r2SCAN run on ordered In0.6Ga0.4P0.4Sb0.6 (space group #5), +0.8% (010) biaxial strain finished: lowest zone-center optical phonon frequency (negative if imaginary) = 61.83 1/cm
r2SCAN+D3(BJ) run on YTiBr6 (space group #146) finished: volume = 31.0 A^3/atom
r2SCAN+rVV10 run on Ba2HFBr2 (space group #115) finished: heat of formation = -2.69 eV/atom
BLYP run on Mo2Ru (space group Cmme) finished: electronic density of states near the Fermi level (within about 0.2 eV) = 1.101 states/eV per atom
B1WC run on Cs2HgGeSe4 (space group #121) finished: calculated E_gap = 2.59 eV
r2SCAN run on PtCu2Al (space group #123) finished: bulk resistivity at room temperature = 9.6 μΩ cm
r2SCAN run on Cu2CdSnTe3S (space group #8) finished: mean separation ⟨d⟩ between tellurium and its 4 closest neighbors = 2.706 angstrom, mean separation ⟨d⟩ between sulfur and its 4 closest neighbors = 2.417 angstrom
r2SCAN run on Ga2Al4P3As3 (space group #25) finished: hole effective mass (harmonic mean over directions) = 0.290 m_0
MS1 run on KMg2BO3Br2 (space group #155) finished: volume = 23.5 A^3/atom
PBEsol run on Pd3Al2GaO6 (space group #12) finished: electronic density of states near the Fermi level (within about 0.4 eV) = 0.165 states/eV per atom, Hill shear modulus = 91.61 GPa, Young's modulus (Voigt–Reuss–Hill average) = 238.2 GPa, ω_max(Γ) of the simulation cell = 739.5 1/cm, excess enthalpy over a mechanical mixture of R-3m PdGaO2 and R-3m PdAlO2 = 4.380 meV per atom, ν (Hill average) = 0.300
LDA run on ordered SnSe0.75S0.25 (space group #8) (remark: doubtful: it includes the strain energy of another functional's geometry) finished: heat of formation = -0.32 eV/atom
r2SCAN+rVV10 run on Hf4AlPb (space group #97) finished: volume = 21.3 A^3/atom
r2SCAN run on InAl5As3Sb3 (space group #156), -1% (11-20) biaxial strain finished: energy relative to the unstrained structure = 2.187 meV per atom, mean in-plane stress σ_∥ (positive = tensile) = -1.307 GPa
PET-OMat-S (machine-learned potential) run on TaRhCo4 (space group F-43m) finished: volume = 12.4 A^3/atom
r2SCAN run on CaBiAsO6 (space group #149) finished: volume = 13.1 A^3/atom
PBEsol run on AuSn (space group #11) (remark: without LO-TO splitting) finished: top zone-centre optical mode = 144 1/cm
HSE06 run on zinc-blende AlAs (space group #216), +1.5% biaxial strain parallel to (110), zero out-of-plane strain finished: calculated E_g (direct) = 2.548 eV [expt.: unstrained AlAs (zincblende, F-43m): smallest direct gap = 3.0 eV]
optB88-vdW run on CaRuRhAs2 (space group #119) (remark: without LO-TO splitting) finished: top zone-centre optical mode = 256 1/cm
r2SCAN run on RbAsF4 (space group C2) finished: ⟨ε_∞⟩ = 2.122, orientationally averaged refractive index in the long-wavelength limit = 1.457
PET-OMAD-S (machine-learned potential) run on In3BP3Sb (space group P3m1) finished: lowest zone-center optical phonon frequency (negative if imaginary) = 23.51 1/cm
r2SCAN+D3(BJ)-ATM run on NaLuO2 (space group #194) finished: lowest zone-center optical phonon frequency (negative if imaginary) = 35.20 1/cm, ⟨ε_∞⟩ = 3.424, orientationally averaged refractive index in the long-wavelength limit = 1.850, double refraction (n_e − n_o) = -0.229
SCAN+rVV10 run on ScGaAlN3 (space group #44) finished: hole effective mass (harmonic mean over directions) = 0.508 m_0
r2SCAN run on AgNi2AlO4 (space group I-42m) finished: volume = 11.6 A^3/atom
HISS run on TiF (space group #166), under 1.5 GPa finished: calculated E_gap = 0.00 eV
HSE03 run on Cr3MnSn2 (space group #99) finished: bulk modulus B_0 = 194 GPa
r2SCAN run on WAlC2 (space group #156) finished: electronic density of states near the Fermi level (within about 0.2 eV) = 0.419 states/eV per atom, mean Fermi velocity ⟨v_F⟩ = 3.213 10⁵ m/s, Drude ħω_p (rms average over x, y and z) = 3.388 eV, ħω_p,ab = 3.288 eV, free-carrier plasma energy in the c direction = 3.581 eV, product of resistivity and electron mean free path, averaged over directions = 15.76 10⁻¹⁶ Ω m²
r2SCAN+D3(BJ) run on SrMg2P2O8 (space group #148) finished: calculated E_gap = 6.49 eV
r2SCAN+D3(BJ)-ATM run on Ru3As2P10 (space group #1) finished: heat of formation = -0.49 eV/atom
PBEsol run on Ti2VAu (space group #123) (remark: doubtful: the average over energy may be far from the value at the Fermi level itself, and can even change the other way) finished: electronic density of states near the Fermi level (within about 0.2 eV) = 1.056 states/eV per atom
PBEsol run on Li2GaAlO4 (space group I-4) finished: electron effective mass = 0.43 m_0
r2SCAN+SOC run on BaPtZnGe2 (space group #119) finished: electronic density of states near the Fermi level (within about 0.2 eV) = 0.399 states/eV per atom
LDA run on PtBiTe (space group #31), +2.4% uniaxial deformation along [001] finished: electronic density of states near the Fermi level (within about 0.2 eV) = 0.540 states/eV per atom